Task: estimate the OFR2 result for Zr2N2O (space group I4/mmm).
Answer: formation energy from the elements -2.29 eV per atom